Ga2SeS (P3m1), Si substituting for Ga (site 4 of 4), 1 in 16 by PBE+D3(BJ) => lattice constant a 3.704 angstrom, c-axis lattice parameter 15.54 angstrom, mean dopant–neighbour distance over the 4 closest atoms 2.270 angstrom, relative change in volume per atom -0.242 %
3C-silicon carbide by DFT-PBE => lattice constant a 4.379 angstrom, ρ 3.171 g/cm3, average nearest-neighbor distance ⟨dNN⟩ 1.896 angstrom, minimum interatomic distance excluding H atoms 1.896 angstrom [expt.: a = 4.35 Å (fcc), density = 3.21 g/cm³ (β, cubic, theoretical)]
cubic Ni₂Y (Fd-3m), Rh dopant on a Ni site, 1 in 16 by DFT-PBE => lattice constant a 7.212 angstrom, mean dopant–neighbour distance over the 6 closest atoms 2.608 angstrom, relative change in volume per atom 0.987 %
hexagonal SnCu₃ (P6₃/mmc), Bi dopant on a Sn site, 1 in 6 by DFT-r2SCAN => lattice constant a 5.579 angstrom, c-axis lattice parameter 4.259 angstrom, mean dopant–neighbour distance over the 12 closest atoms 2.841 angstrom, relative change in volume per atom 2.227 %
monoclinic Ti₃HfO₈ (Pm) by DFT-PBEsol => lattice constant a 6.034 angstrom, lattice constant b 3.794 angstrom, c-axis lattice parameter 9.170 angstrom, ρ 3.561 g/cm3, average nearest-neighbor distance ⟨dNN⟩ 1.857 angstrom, β angle of the conventional unit cell 90.84 degrees
monoclinic Ca₅Sr (C2/m) by DFT-PBE => lattice constant a 6.865 angstrom, lattice constant b 11.92 angstrom, c-axis lattice parameter 6.852 angstrom
monoclinic AlAg (P2/m) by DFT-PBE => lattice constant a 4.949 angstrom, lattice constant b 3.045 angstrom, c-axis lattice parameter 9.200 angstrom, ρ 6.576 g/cm3, average nearest-neighbor distance ⟨dNN⟩ 2.759 angstrom, β angle of the conventional unit cell 100.8 degrees
TaNbSSe3 (P3m1) by PBE+D3(BJ) => lattice constant a 3.394 angstrom, c-axis lattice parameter 12.10 angstrom